Calculated properties

a-InGaZnO (In:Ga:Zn = 3:1:1), O atom (bonded to 1 In and 2 Ga; 2.50 Å from the defect) at an O vacancy with one H 2.7 Å away (charge -1; as H on metal; the missing O was bonded to 2 In and 1 Ga; the metals nearest to the vacant site are In at 1.5 Å, Ga at 1.7 Å, In at 2.9 Å, Zn at 3.2 Å and In at 3.3 Å) by r²SCAN (remark: not checked against measurements; a learned potential made the glass; metals trap two of the electrons, and in HSE06 such forms are almost never as stable as charge +1; includes a lasting rearrangement of the glass; without the cell's charged background, about 0.2 eV higher per unit of positive charge; with the core hole its sign may differ) => initial-state O 1s core-level shift (CLS) from the mean O binding energy in the defect-free film -0.29 eV, initial-state O 1s core-level binding energy shift relative to the same atom in the defect-free structure 0.05 eV
amorphous In-Zn oxide (In:Zn = 5:1), O atom (bonded to 4 In; 3.21 Å from the defect) at an O vacancy holding two H (charge +2; as one H on metal and a hydroxyl; the missing O was bonded to 3 In; nearest metals In at 1.9 Å, In at 2.2 Å, In at 2.7 Å, In at 3.1 Å and In at 3.3 Å) by r²SCAN (remark: not checked against measurements; a learned potential made the glass; without the cell's charged background, about 0.2 eV higher per unit of positive charge; with the core hole its sign may differ) => initial-state O 1s core-level shift (CLS) from the mean O binding energy in the defect-free film 0.18 eV, initial-state O 1s core-level binding energy shift relative to the same atom in the defect-free structure 0.05 eV
amorphous ternary oxide containing indium and zinc in a mole ratio of 2 to 1, O atom (bonded to 1 In and 2 Zn; 3.79 Å from the defect) at interstitial H (charge -1; as H on metal; nearest metals Zn at 1.6 Å, Zn at 1.7 Å, In at 2.9 Å, In at 3.3 Å and Zn at 3.6 Å) by r²SCAN (remark: not checked against measurements; a learned potential made the glass; usually not the lowest form at this charge; includes a lasting rearrangement of the glass; without the cell's charged background, about 0.2 eV higher per unit of positive charge; with the core hole its sign may differ) => initial-state O 1s core-level shift (CLS) from the mean O binding energy in the defect-free film -0.24 eV, initial-state O 1s core-level binding energy shift relative to the same atom in the defect-free structure -0.09 eV
amorphous ternary oxide containing indium and zinc in a mole ratio of 1 to 1, O atom (bonded to 1 In and 2 Zn; 1.66 Å from the defect) at interstitial H (charge -1; as a hydroxyl; nearest metals Zn at 2.3 Å, In at 2.5 Å, Zn at 2.5 Å, Zn at 2.7 Å and In at 3.0 Å) by r²SCAN (remark: not checked against measurements; a learned potential made the glass; it may ionize in a larger cell; metals trap two of the electrons, and in HSE06 such forms are almost never as stable as charge +1; includes a lasting rearrangement of the glass; without the cell's charged background, about 0.2 eV higher per unit of positive charge; with the core hole its sign may differ) => initial-state O 1s core-level shift (CLS) from the mean O binding energy in the defect-free film -0.32 eV, initial-state O 1s core-level binding energy shift relative to the same atom in the defect-free structure 0.18 eV